| formula | symmetry | system | method | remark | result |
|---|---|---|---|---|---|
| Al₉NbTi₂ | Immm | neutral Ti vacancy (V_{Ti}), 36-atom simulation cell | r2SCAN meta-GGA | doubtful: the average over energy may be far from the value at the Fermi level itself, and can even change the other way | near-Fermi-level density of states (DOS, window half-width ≈ 0.4 eV) 0.340 states/eV per atom |
| ZrTi2PdO | I4/mcm | - | HSE06 hybrid DFT | - | near-Fermi-level density of states (DOS, window half-width ≈ 0.4 eV) 0.545 states/eV per atom |
| As₅Cu₆Sr₂ | I4/mmm | - | r2SCAN+rVV10+SOC | - | near-Fermi-level density of states (DOS, window half-width ≈ 0.4 eV) 0.281 states/eV per atom |
| Ti4CSb2P | P-3m1 | - | DFT (PBEsol) | - | near-Fermi-level density of states (DOS, window half-width ≈ 0.4 eV) 0.603 states/eV per atom |
| BaPd₂Sb₂ | P4/nmm | - | HSE06 hybrid DFT | - | near-Fermi-level density of states (DOS, window half-width ≈ 0.4 eV) 0.432 states/eV per atom |
| Al₆CoNi | P6̄m2 | substitutional Zn on the Al site (Zn_{Al}) (next to 3 Ni), 4.17% Zn doping | r2SCAN meta-GGA | - | near-Fermi-level density of states (DOS, window half-width ≈ 0.4 eV) 0.284 states/eV per atom |
| Nb₂Se₈TaW | Pmm2 | neutral Nb vacancy (V_{Nb}) (site 1 of 2), 48-atom simulation cell | r2SCAN+D3(BJ) | - | near-Fermi-level density of states (DOS, window half-width ≈ 0.4 eV) 0.441 states/eV per atom |
| Rh₃TiZr₂ | Immm | neutral Rh interstitial (Rhᵢ), 36-atom simulation cell | DFT (PBEsol) | - | near-Fermi-level density of states (DOS, window half-width ≈ 0.4 eV) 0.631 states/eV per atom |
| O₈Rb | C2/m | neutral Rb vacancy (V_{Rb}), 36-atom simulation cell | r2SCAN-L | doubtful: the average over energy may be far from the value at the Fermi level itself, and can even change the other way | near-Fermi-level density of states (DOS, window half-width ≈ 0.4 eV) 0.343 states/eV per atom |
| F₆PdSn | P3̄1c | substitutional Bi on the Pd site (Bi_{Pd}), 25% Bi doping | DFT (PBEsol) | doubtful: the average over energy may be far from the value at the Fermi level itself, and can even change the other way | near-Fermi-level density of states (DOS, window half-width ≈ 0.4 eV) 0.457 states/eV per atom |
| Pd₃Sc₂Sn₂ | R3m | neutral Pd vacancy (V_{Pd}) (14-fold site), 28-atom simulation cell | r2SCAN meta-GGA | - | near-Fermi-level density of states (DOS, window half-width ≈ 0.4 eV) 0.554 states/eV per atom |
| CoFe₄NiPd₂ | I4/mmm | - | HSE06 hybrid DFT | doubtful: the run may have ended in a false, metastable or unconverged electronic or spin state | near-Fermi-level density of states (DOS, window half-width ≈ 0.4 eV) 0.426 states/eV per atom; spin polarisation of the electronic states near the Fermi level -56.87 % |
| FeCu2Al4 | I4/mmm | Co substituting for Cu, 10% Co | HSEsol | - | near-Fermi-level density of states (DOS, window half-width ≈ 0.4 eV) 0.340 states/eV per atom |
| Mg2InGa | F222 | - | DFT (PBEsol) | doubtful | near-Fermi-level density of states (DOS, window half-width ≈ 0.4 eV) 0.399 states/eV per atom |
| NS₃Se₃Y₈ | R3̄m | neutral Y interstitial (Yᵢ), 30-atom simulation cell | r2SCAN+rVV10+SOC | - | near-Fermi-level density of states (DOS, window half-width ≈ 0.4 eV) 0.410 states/eV per atom |
| La₄RuZn₃ | Fmmm | - | SOGGA | - | near-Fermi-level density of states (DOS, window half-width ≈ 0.4 eV) 0.808 states/eV per atom |